Simulation summary

Formula; Space group; System; Theory; Remark; Result
Hf_Si near the HfO2/Si(001) interface; -; interface 2: lower (001) Si face in contact with HfO2, site 0.4 Å inside a-HfO2, coordinated by 2 O + 2 Si; HSE06; "one site in one model; one charge is only metastable; includes a wider rearrangement of the stack; not converged with the cell's size; this method missed its lab check"; "transition level above valence band of Si (+2/+1) -0.03 eV; transition level below conduction band of Si (+2/+1) 1.16 eV; transition level above valence band of amorphous HfO2 (+2/+1) 2.82 eV; transition level below conduction band of amorphous HfO2 (+2/+1) 2.73 eV"
Si(110) covered with hydrogen except at the reacting site; -; gain peak (mostly the symmetric As-H stretch of AsH2 bonded to Ge) in the infrared difference spectrum (after less before, reacting groups only, field normal to the surface, 20 cm-1 line width) of the step AsH3(g) → AsH2* + H* (at two bonded surface atoms (bare Ge and bare Ge)), 1.3 nm² supercell; r2SCAN+rVV10; "not checked against measurements; the product may have lower forms"; infrared intensity gained (per cell, as that of one line of the same height) 17 km/mol
HfZrO4 (HZO); P-1, #2; Ag at the Hf position, alloy with ordered site occupancies; r2SCAN with HSE06 band edges; "less sure for a partly filled d or f shell; the host's gap may be too narrow"; "transition level above valence band (+1/-1) 1.17 eV; transition level below conduction band (+1/-1) 4.21 eV; transition level above valence band (-1/-2) 2.23 eV; transition level below conduction band (-1/-2) 3.15 eV; transition level above valence band (-2/-3) 2.96 eV; transition level below conduction band (-2/-3) 2.42 eV"
tetragonal germania; -; S–vacancy pair moving on the O sublattice, path: the lowest for long-range travel within one plane, charge +2; PBEsol; "a rival form or path lies close; not checked against measurements"; "lowest principal value of the saddle's elastic dipole less the ground state's orientation average (positive if it expands the crystal) -0.8 eV; middle principal value of the saddle's elastic dipole less the ground state's orientation average (positive if it expands the crystal) 5.5 eV; highest principal value of the saddle's elastic dipole less the ground state's orientation average (positive if it expands the crystal) 7.5 eV"
a free-standing (0001) film of 6 cation layers cut from hexagonal (P-3m1) La2O3; -; indexed on a 3.9 × 3.9 × 6.1 Å cell, 2×2 cell, bare, doped with 1 Y for La per 53 Å² cell, dopants in the second cation layer; r2SCAN+rVV10; not checked against measurements; "mean change on doping in the bond vectors of cation layer 1 (counted from the face near the dopants) 0.24 Å; mean change on doping in the bond vectors of cation layer 2 (counted from the face near the dopants) 0.20 Å; mean change on doping in the bond vectors of cation layer 3 (counted from the face near the dopants) 0.04 Å; mean change on doping in the bond vectors of cation layer 4 (counted from the face near the dopants) 0.02 Å; mean change on doping in the bond vectors of cation layer 5 (counted from the face near the dopants) 0.01 Å; mean change on doping in the bond vectors of cation layer 6 (counted from the face near the dopants) 0.01 Å"
gaseous MoCl5(AsH3); -; name: (arsine)pentachloromolybdenum; binary-encounter-Bethe (BEB) theory on G0W0 levels//ωB97X-D3(BJ); not checked against measurements; "electron-impact ionization rate coefficient (Maxwellian electrons, kT = 2 eV) 7e-16 m³/s; electron-impact ionization rate coefficient (Maxwellian electrons, kT = 3 eV) 6.2e-15 m³/s; electron-impact ionization rate coefficient (Maxwellian electrons, kT = 5 eV) 4.1e-14 m³/s; electron-impact ionization rate coefficient (Maxwellian electrons, kT = 10 eV) 2.1e-13 m³/s"
(0001) surface of β-Si3N4 covered with NH2 (6.0 nm⁻²) and NH (6.0 nm⁻²); -; "reaction N-Zr(NMe2)3* + N2H4 → N-Zr(NMe2)2(NHNH2)* + HNMe2 (co-reactant's ligand exchange; following N-H* + Zr(NMe2)4 → N-Zr(NMe2)3* + HNMe2; the grafted Zr is bonded to one NH and one NH2 of the surface), 1.50 nm² surface cell"; r2SCAN+rVV10; -; length of the new Zr-N bond in the product 2.16 Å
RuTi; Pm-3m, #221; Cr at the Ru position, rich limits from the elemental reference phases or the onset of spontaneous vacancy formation, neglecting secondary compound phases; optB86b-vdW on r2SCAN geometries; not checked against measurements; "solution energy (Ru-rich, Cr from bulk Cr) 1.05 eV; solution energy (Ti-rich, Cr from bulk Cr) -0.48 eV"
an O vacancy with 2 N in place of 2 O beside it near the interface of orthorhombic Hf0.5Zr0.5O2(100) on amorphous SiO2; -; 0.7 Å into the orthorhombic Hf0.5Zr0.5O2 from interface 1; HISS; "one site in one model; a metastable level in HSE06; involves a charge at which two N have bonded as N2 or its anion; the defect moves or rebonds away from this site; includes a wider rearrangement of the stack; the same calculation in HSE06 missed its lab check"; "transition level above valence band of orthorhombic Hf0.5Zr0.5O2 (+5/+4) 1.82 eV; transition level above valence band of orthorhombic Hf0.5Zr0.5O2 (+3/+2) 4.21 eV; transition level above valence band of orthorhombic Hf0.5Zr0.5O2 (+2/+1) 4.74 eV"
transition state for gas-phase ligand exchange between WBr5 and SiH(CH3)3 to give WHBr4 and SiBr(CH3)3; -; doublet reaction channel; ωB97X-D3(BJ); -; "W-Br distance (breaking bond) 2.61 Å; W-Br Mayer bond order (breaking bond) 0.62; Si-H distance (breaking bond) 1.80 Å; Si-H Mayer bond order (breaking bond) 0.26; W-H distance (forming bond) 1.73 Å; W-H Mayer bond order (forming bond) 0.60"
NH2NH adsorbed on Ru(10-15) precovered with 2.2 tmm per nm²; -; 1.35 nm² cell, tmm: trimethylenemethane; rev-vdW-DF2; "the layer rearranges into a lower form than its reference; the search may have missed a lower arrangement of the layer"; "shortest bond from adsorbate N to surface Ru 2.13 Å; N-H bond length within the adsorbate 1.03 Å; N-N bond length within the adsorbate 1.45 Å"
Ti3SiC2; P63/mmc; Nb migration by the interstitial mechanism; PBEsol on r2SCAN geometries; "not checked against measurements; a lower, disordered structure isn't counted"; "migration barrier (within the (001) plane) 0.42 eV; solution energy at the highest saddle (against bulk Nb) 2.95 eV; energy of the true interstitial above the lowest form, where it takes a host atom's site 0.09 eV; migration barrier as a true interstitial, never resting on a host atom's site 0.97 eV"
θ-aluminum oxide; -; F–Mg defect pair (F_O–Mg_Al), charge +1, spin 1/2, on the O site with 3 Al at a mean 1.83 Å and the Al site with 6 O at a mean 1.93 Å, about C1 symmetry, nucleus: O with 3 Al at 1.76 to 1.89 Å, 2.95 Å from the atom with the most spin; r2SCAN on HSE06 geometries; HSE06, which gave the structure, may spread the hole too far; "quadrupole coupling eQVzz/h of ¹⁷O 1.85 MHz; net spin on the atom (in its Voronoi cell) 0.059 electrons"
fluorinated monoclinic HfO2(001), with 7.6 bridging F per nm²; -; F atom (bonded to Hf of the surface) of reacted ClF3 (split into ClF2 (on O) and F (on Hf)), coverage 0.95 per nm²; r2SCAN ΔSCF on r2SCAN+rVV10 geometries; "its lab check passed, but had no case like this; one of several forms of this termination; the surface is metastable, as it has a lower form; other products may be lower"; core-level F 1s binding energy (from the vacuum level of the adsorbate-free surface, calibrated to one measured line) 689.89 eV
amorphous oxide with a metal composition of In:Ga:Zn = 1:4:1; -; Ga atom (bonded to 4 O at 1.82 to 1.86 Å) (the 3rd highest in coupling of 3 such), pristine structure from quench run 3; LAK on r2SCAN geometries; "such values missed their lab check; a learned potential made the glass"; quadrupole coupling C_Q of ⁷¹Ga -7.7 MHz
aqueous cleavage of the Si-O bond of Si(OSiH3)3-OH (a cluster model of SiO2) by water (helped by acetic acid); -; 3 additional explicit water molecules, 1 M etchant, associative mechanism; ωB97M-V/SMD//B3LYP-D4; this method missed its lab check; "Gibbs energy of the reactant complex relative to the separated reactants (25 °C) 11.2 kJ/mol; Gibbs energy of the first transition state relative to the separated reactants (Si-O forms, 25 °C) 53.0 kJ/mol; Gibbs energy of the intermediate relative to the separated reactants (adduct, 25 °C) 51.1 kJ/mol; Gibbs energy of the second transition state relative to the separated reactants (Si-O breaks and 2 H transfers, 25 °C) 73.0 kJ/mol; Gibbs energy of the product complex relative to the separated reactants (25 °C) 18.0 kJ/mol"
amorphous oxide with a metal composition of In:Ga:Zn = 2:1:1; -; "Ga atom (bonded to 4 O; 3.14 Å from the defect) at interstitial H (charge -1; as a hydroxyl; nearest metals Ga at 2.4 Å, In at 2.5 Å, Ga at 2.7 Å, Zn at 2.7 Å and In at 2.7 Å)"; r2SCAN; "not checked against measurements; a learned potential made the glass; metals trap two of the electrons, and in HSE06 such forms are almost never as stable as charge +1; includes a lasting rearrangement of the glass; without the cell's charged background, about 0.2 eV higher per unit of positive charge; with the core hole its sign may differ"; "initial-state Ga 1s binding-energy shift (relative to its element's mean in the defect-free film) -0.32 eV; initial-state Ga 1s binding-energy shift (relative to the same atom without the defect) -0.12 eV"
Ta2AlC; P63/mmc, #194; diffusion of interstitial In; r2SCAN; -; "magnetic moment of In (in the lowest state) 0 μB; relaxation volume (in the lowest state) 17.3 Å³; shortest In-Ta distance (in the lowest state) 2.88 Å; shortest In-Al distance (in the lowest state) 3.05 Å"
an O vacancy near the interface of HfO2/SiO2 on Si(001) (model 2); -; 3.1 Å into the amorphous HfO2 from interface 3, the second interface of SiO2 with HfO2, at a site bonded to 3 Hf; HSE06; "one site in one model; this method missed its lab check"; isotropic Hf-177 hyperfine coupling of the atom with the most spin (charge state +1) 316.9 MHz
H⁺ release from [Ce(C3H3O4)(H2O)7]³⁺ to form [Ce(C3H3O4)(OH)(H2O)6]²⁺ in aqueous solution; -; ligand, in any protonation state: malonate; LC-ωPBE-D3(BJ)/SMD//B3LYP-D4 with no outer waters and a literature proton hydration energy; "the same calculation in ωB97M-V/SMD missed its lab check; the method's mean absolute error on like measurements is 4.1 log units"; pKa at 25 °C -6.3
amorphous InGaZnO4 (cooled at 270 K/ps); -; "In atom (neighbours O at 2.07, 2.08, 2.10, 2.20 and 2.26 Å; nearest metal Zn at 2.91 Å; 4.96 Å from the defect) at an O vacancy holding one H (charge 0; as H on metal; the missing O was bonded to 1 In and 3 Zn; nearest metals Zn at 1.9 Å, Zn at 2.1 Å, Zn at 2.3 Å, In at 2.5 Å and Ga at 3.7 Å)"; r2SCAN; "not checked against measurements; a learned potential made the glass; the structure isn't a minimum in HSE06; this method's Ga and In couplings were 30 to 70% too small in two measured radicals; the isotropic part lacks core polarization; this form is never the stable one in HSE06"; "isotropic ¹¹⁵In hyperfine coupling 100 MHz; principal ¹¹⁵In hyperfine value (smallest in size) 93.0 MHz; principal ¹¹⁵In hyperfine value (middle in size) 94.0 MHz; principal ¹¹⁵In hyperfine value (largest in size) 113 MHz"
wurtzite AlN; P63mc; Ge on Al's site next to S on N's site, charge +1, spin 1/2, about Cs symmetry, nucleus: Al with 4 N at 1.88 to 1.90 Å, 4.92 Å from the atom with the most spin, mean of 2 alike; PBEsol on HSE06 geometries; "this charge is never the stable one; the isotropic part lacks core polarization"; "isotropic ²⁷Al hyperfine coupling a 18.7 MHz; axial ²⁷Al hyperfine coupling b (A∥ = a + 2b) 0.91 MHz"
Si–N bond cleavage by aqueous H2PO4⁻ in the silicon nitride cluster model Si(NHSiH3)2(NH2)-NH2; -; 3 additional explicit water molecules, 1 M etchant, associative mechanism; PBE0-D3(BJ)/SMD//B3LYP-D4; this method missed its lab check; "Gibbs energy of the reactant complex relative to the separated reactants (25 °C) 10.4 kJ/mol; Gibbs energy of the first transition state relative to the separated reactants (Si-O forms, 25 °C) 31.2 kJ/mol; Gibbs energy of the first intermediate relative to the separated reactants (adduct, 25 °C) -27.4 kJ/mol; Gibbs energy of the second intermediate relative to the separated reactants (adduct, 25 °C) -22.7 kJ/mol; Gibbs energy of the second transition state relative to the separated reactants (H transfer, 25 °C) -21.4 kJ/mol; Gibbs energy of the third intermediate relative to the separated reactants (adduct, 25 °C) -26.9 kJ/mol"
4H-silicon carbide; P63mc, #186; C–C defect pair (C_i–C_i), 4H polytype, charge +1, Cs symmetry, local vibrational mode: the 4th highest of 4, mostly of atoms other than the defect's C and C, in a phonon gap; r2SCAN; its lab check passed, but had no case like this; "isotope shift of the harmonic wavenumber (¹³C in place of ¹²C at both of the defect's C) -2.5 cm-1; isotope shift of the harmonic wavenumber (¹³C in place of ¹²C at a C 1.43 Å from the defect's C) -11.0 cm-1"
hexagonal lanthana; -; Al–F defect pair (Al_La–F_O), charge 0, spin 1/2, on the O site with 6 La at a mean 2.73 Å, about C1 symmetry, nucleus: La with 7 O at 2.33 to 2.74 Å, 6.68 Å from the atom with the most spin; r2SCAN on HSE06 geometries; the cell is far too small for this state; net spin on the atom (in its Voronoi cell) 0.006 electrons
HfC (hafnium monocarbide); Fm-3m, #225; cleavage on the (111) plane, complementary Hf- and C-terminated surfaces, initial interplanar distance 1.34 Å at the cleavage plane; r2SCAN+rVV10 on r2SCAN geometries; "not checked against measurements; r2SCAN probably overstates the clean faces' magnetism"; "rigid work of separation (both faces together, unrelaxed) 12.04 J/m²; peak traction (in rigid separation, estimated at r2SCAN's peak opening) 75.6 GPa"
otherwise H-passivated Ge(001)-2×1 surface; -; "reaction SnCl2(g) → SnCl2* (addition to dangling bonds; the Sn atom bridges the two sites) at the two atoms of one dimer (bare Ge and bare Ge), surface cell area 2.56 nm²"; HSE06-D3(BJ)//r2SCAN+rVV10; "r2SCAN+rVV10 missed its lab check on barriers; a barrierless path may exist; a lower path may exist"; "activation barrier (from the adsorbed state) 1.01 eV; transition-state energy (relative to the separated reactants) -1.02 eV; reverse barrier 0.34 eV"
hydroxylated α-cristobalite SiO2(101) (single silanols, 4.9 OH/nm²); -; band of the symmetric Si-C stretch of CH3 bonded to Si (one mode per cell) at the reacting site after the step O-H* + SiMe3(NEt2) → O-SiMe2(NEt2)* + CH4, 1.6 nm² supercell; r2SCAN+rVV10; "not checked against measurements; the product may have lower forms; less sure, as it couples to atoms that were held"; infrared intensity (per cell, field normal to the surface) 1.3 km/mol
MgZnO2 (Pmc21) with 12.5% of the Mg sites occupied by Sb (2.6×10²¹ cm⁻³); -; chemically ordered alloy, neutral supercell dopants, host r2SCAN lattice constants, m site symmetry, SOC neglected; HSE06 on r2SCAN geometries; "not checked against measurements; the host is distorted throughout the cell; another form is close in energy, and other methods may prefer it"; "mean energy of the majority-spin Sb p level in the conduction band (above the valence band edge) 5.42 eV; bottom of the majority-spin Sb p level in the conduction band (above the valence band edge) 4.64 eV; top of the majority-spin Sb p level in the conduction band (above the valence band edge) 6.01 eV; filling of the majority-spin Sb p level in the conduction band 0.0 %; share on Sb of the majority-spin Sb p level in the conduction band 37 %"
VSi2 (vanadium disilicide); P6222, #180; free-standing 0.82 nm diameter [0001] nanowire, periodic V9Si18 cell of 27 atoms, competing spin-polarized solution, site moments reaching 0.58 μ_B and adding up to 0.01 μ_B per cell; PBEsol on rescaled r2SCAN geometries; -; relative energy per 27-atom cell (above its spin state with moments of up to 1 μB that sum to 1.09 μB) 0.094 eV
PtAl2 (platinum dialuminide); Fm-3m, #225; Si at the Al position; optB86b-vdW on r2SCAN geometries; not checked against measurements; solution energy (against bulk Si and bulk Al) 0.49 eV
amorphous In-Ga-O with In:Ga = 1:2; -; "O atom (bonded to 3 In and 1 Ga; 3.81 Å from the defect) at an O vacancy (charge 0; the missing O was bonded to 3 Ga; nearest metals Ga at 1.5 Å, Ga at 1.5 Å, Ga at 2.4 Å, Ga at 3.0 Å and Ga at 3.0 Å)"; r2SCAN; "such values missed their lab check; a learned potential made the glass; the sign means little, as η is near 1"; "quadrupole coupling C_Q of ¹⁷O 1.80 MHz; field-gradient asymmetry η 0.96"